Computed values

crystal	space group	system	method	remark	result
amorphous In-Ga oxide (In:Ga = 2:1)	-	Ga atom (bonded to 5 O; 3.76 Å from the defect) at an O vacancy (charge 0; the missing O was bonded to 2 In and 2 Ga; nearest metals In at 1.8 Å, Ga at 1.8 Å, In at 2.1 Å, Ga at 2.3 Å and Ga at 3.7 Å)	HSE06 on r²SCAN geometries	such values missed their lab check; a learned potential made the glass; the sign means little, as η is near 1	quadrupole coupling C_Q of ⁷¹Ga 11.3 MHz
hydroxylated monoclinic ZrO₂(1̄11) surface (4.5 bridging OH/nm²)	-	surface Zr atom (bonded to 6 O, and to C of the adsorbate; 1.6 Å below the adsorbate-free surface's top heavy atom) beside intact adsorbed pyrrole, coverage = 0.75/nm2	r²SCAN ΔSCF on r²SCAN+rVV10 geometries	its lab check passed, but had no case like this; its calibration, in a metal, may not carry over; less sure for a transition metal in a compound	core-level Zr 3d5/2 binding energy (from the vacuum level of the adsorbate-free surface, calibrated to one measured line) 185.87 eV
the aqueous conversion of [Bi(C2H7O7P2)(H2O)7]²⁺ (dodecahedral, singlet, ligand bound by 1 phosphoryl O, protonated at alcohol O and phosphoryl O ×3) to [Bi(C2H7O7P2)(H2O)5]²⁺ (capped trigonal prismatic, singlet, ligand bound by 2 phosphoryl O, protonated at alcohol O and phosphoryl O ×3)	-	balanced by liquid water; ligand, in any protonation state: 1-hydroxyethane-1,1-diphosphonate	LC-ωPBE-D3(BJ)/SMD//B3LYP-D4 with no outer waters	not checked against measurements	standard Gibbs energy change at 25 °C -11.0 kJ/mol
extra Ir atom in H-free amorphous silicon oxycarbide with 9% C	-	charge state +3, EF at midgap, averaged over the lowest-energy site of each cell	DD-PBE0 on r²SCAN geometries	not checked against measurements; the glass is a bond-switching model	solution energy (against a free Ir atom) 1.95 eV
α-Al₂O₃	R3̄c, #167	oxygen-yttrium pair (Oᵢ–Y_{Al}), defect charge +1, electron spin 1/2, point symmetry ~C1	HSE06	-	net spin on all the Al atoms 0.00 electrons; net spin on all the O atoms 1.00 electrons; net spin on all the Y atoms -0.01 electrons
cleavage of the Si-N bond in Si(NH₂)₃-NH₂ (a Si3N4 model cluster) by aqueous F⁻	-	extra explicit waters: 2, etchant: 1 M, mechanism: associative	ωB97M-V/C-PCM//B3LYP-D4	this method missed its lab check; ωB97M-V's Si-N barriers are far below those from measured etch rates	Gibbs energy barrier at 25 °C (largest rise from the reactants or any minimum reached first) 69.6 kJ/mol; log10 of the Eyring rate per bond in s⁻¹ (25 °C, 1 mol/L of etchant) 0.6
zinc-blende InP	F4̄3m, #216	sulfur-phosphorus pair (S_{P}–P_{In}), charge +1, C3v symmetry, local vibrational mode: the highest of 6 found about its light atoms, 2-fold degenerate	RPBE at r²SCAN's lattice	further local modes may be missing	harmonic wavenumber (64-site cell, one k-point) 387 cm-1
W-terminated WC(0001) surface, free of adsorbates	-	etch step CHF3(g) → CHF2 (on 3 W) + F (on 3 W) (CHF3 breaking its C-F bond), 0.88 nm^2 surface supercell	r²SCAN+rVV10	not checked against measurements	adsorption energy before reaction (negative if bound) -0.27 eV; reaction energy (from the separated reactants to the product) -2.03 eV
SiO2 on Si(001) under 1.5% biaxial tension	-	Si atom (bonded to 2 O at 1.62 to 1.66 Å and 2 Si at 2.37 to 2.42 Å; 3.8 Å from the defect's centre; 2.1 Å into the Si from the interface) at a Si vacancy (charge -1; spin moment 1 μB; 2.1 Å into the Si from the interface) in a stack	HSE06 ΔSCF	atoms' shifts narrowly missed their lab check; one small model of the interface; the mean of any spin-split line; atoms move off their sites; the frozen core made Si's shifts 12% too large in test molecules	core-level Si 2p binding-energy shift (relative to the same atom without the defect) 0.48 eV
zinc-blende ZnSe	F4̄3m, #216	iron interstitial, net charge: +1, number of unpaired electrons: 3	HSE06	-	distance from Fe to Zn (the 3 nearest Zn) 2.63 Å; stretching force constant between Fe and Zn (the 3 nearest Zn) 2.2 eV/Å²; distance from Fe to Zn (the 4th nearest Zn) 2.68 Å; stretching force constant between Fe and Zn (the 4th nearest Zn) 2.2 eV/Å²; distance from Fe to Se (the 3 nearest Se) 2.78 Å; stretching force constant between Fe and Se (the 3 nearest Se) 0.7 eV/Å²
shorted MIM capacitor with Pt(110) electrodes and a tetragonal (P42/nmc) ZrO₂(100) dielectric	-	thickness 8 cation planes, lattice fixed to that of the polar phase, pseudocubic notation, in-plane fourfold axis along the long axis of the polar phase, fcc Pt electrodes matched to the film, abrupt single-domain	PBEsol on r²SCAN+rVV10 geometries	the same calculation in HSE06 missed its lab check; the electrode is strained by up to 5.3%; an electrode reconstructed	electron barrier (mean of both interfaces) 1.65 eV; hole barrier (mean of both interfaces) 2.36 eV
OH-terminated anatase TiO₂(001) (4.7 terminal OH nm⁻²)	-	surface O atom (bonded to H and Ti, and to Ga of the adsorbate; donating an H bond to O; 0.1 Å below the adsorbate-free surface's top heavy atom) beside intact adsorbed GaMe3, coverage = 0.78/nm2	r²SCAN+rVV10	the real surface's full reconstruction is left out	bond length O-H 1.01 Å; bond length O-Ti 1.82 Å; bond length O-Ga (to the adsorbate) 2.13 Å; hydrogen-bond length from H to its acceptor (donated to O) 1.52 Å
Mo(110) with no preadsorbed species	-	band of the antisymmetric deformation of CH3 bonded to Al and Mo (mixed with the antisymmetric deformation of CH3 bonded to Al; the higher in wavenumber of 2 such; one mode per cell) at the reacting site after the step AlMe3 → AlMe2* + Me*, supercell cross-section 1.1 nm²	PBEsol	not checked against measurements; the product may have lower forms	infrared intensity (per cell, field normal to the surface) 1.9 km/mol
Ge(111) covered by 1 ML H (one per top Ge atom)	-	etch step (*Ge)3GeBr + Br2(g) → (*Ge)2GeBr2 + *GeBr (Br2 breaking the Ge-Ge back bond), 1.25 nm^2 surface supercell	rev-vdW-DF2//r²SCAN+rVV10	not checked against measurements; a ligand bridges two atoms, which the equation doesn't show; other bonds change too	reaction energy (from the separated reactants to the product) 0.09 eV
InMe3 adsorbed on GaAs(100)-(2×2), ending in As dimers with one H each	-	coverage 0.78 per nm², reacted: split into InC2H6 (on As) and CH3 (on As), 1 In-C bond opened	r²SCAN+rVV10	not checked against measurements; other products may be lower	reactive adsorption energy from the gas (negative if exothermic) -1.84 eV
β-Ga₂O₃	C2/m, #12	silicon-lithium pair (Si_{Ga}–Li_{Ga}), charge 0, spin 1/2, on the Ga site with 4 O at a mean 1.84 Å and the Ga site with 4 O at a mean 1.84 Å, about C1 symmetry, nucleus: Si with 4 O at 1.60 to 1.67 Å, part of the defect, 4.64 Å from the atom with the most spin	HSE06	the isotropic part lacks core polarization	principal ²⁹Si hyperfine value (smallest in size) -0.18 MHz; principal ²⁹Si hyperfine value (middle in size) 0.20 MHz; principal ²⁹Si hyperfine value (largest in size) 0.23 MHz
indium gallium oxide (amorphous, 1 In per 5 Ga)	-	O atom (bonded to 1 In and 2 Ga at 1.82 to 2.13 Å) (the 3rd highest in coupling of 3 such), quenched, defect-free, sample ID 8	HSE06 on r²SCAN geometries	such values missed their lab check; a learned potential made the glass	quadrupole coupling C_Q of ¹⁷O -5.27 MHz
stibnite Sb₂S₃	-	barium-for-antimony substitution, 4c site, 6 sulfur neighbours, average distance 2.84 Å, chemical potentials fixed at the pure-element values	rev-vdW-DF2 with HSE06 band edges	not checked against measurements	formation energy with Fermi level in mid gap -3.74 eV; most stable charge with Fermi level in mid gap -1 e
the aqueous oxidation of the Si-Si bond of Si(OH)2-Si on an edge of a ten-atom cage cut from silicon and capped with H, as on a (100) face (a cluster model of silicon) by H2O2 with HCl	-	3 further explicit waters, etchant at 1 mol/L, its parts already together, multistep oxidation	ωB97M-V/C-PCM//B3LYP-D4	this method missed its lab check	Gibbs energy barrier at 25 °C (largest rise from the reactants or any minimum reached first) 95.7 kJ/mol; log10 of the Eyring rate per bond in s⁻¹ (25 °C, 1 mol/L of preassociated etchant) -4.0
antipolar Pbca phase of ZrO₂ with Sc and W substituted on 6.25% and 3.12% of the cation sites, respectively	-	zero stress, one Zr₂₉Sc₂WO₆₄ special quasirandom structure (SQS)	r2SCAN	not checked against measurements	energy relative to the polar Pca21 phase -7.4 meV per formula unit
the reaction W(CO)6(g) + 6 N2O(g) → W(s) + 6 CO2(g) + 6 N2(g)	-	-	r²SCAN+rVV10//rev-vdW-DF2	this method missed its lab check, putting depositions too far uphill	electronic reaction energy -16.77 eV; reaction free energy with each gas at 1 bar (200 °C) -20.03 eV; reaction free energy with each gas at 1 bar (300 °C) -20.66 eV; reaction free energy with each gas at 1 bar (400 °C) -21.30 eV
InAl3P4	P-43m	Hf on Al's site, an ordered alloy	r2SCAN	-	unpaired electrons (charge +1) 0.0; unpaired electrons (charge 0) 1
GaN (112̄0) surface, otherwise clean	-	reaction H2O(g) + C2H5* → OH* + C2H6(g) (exchange with a surface group; the molecule's H atom bonds to the surface group's C atom, and the rest of the molecule stays on the surface) at a surface Ga atom, next to an H-covered N atom, in-plane cell area 1.14 nm²	r²SCAN+rVV10	not checked against measurements	activation barrier (from the adsorbed state) 1.32 eV; transition-state energy (relative to the separated reactants) -0.24 eV; reverse barrier (from the adsorbed products) 0.52 eV
one N atom on free-standing graphene with a Stone-Wales defect	-	-	rev-vdW-DF2 on r²SCAN+rVV10 geometries	barely checked against measurements	binding energy (at its deepest site, against the free atom, positive if bound) 3.67 eV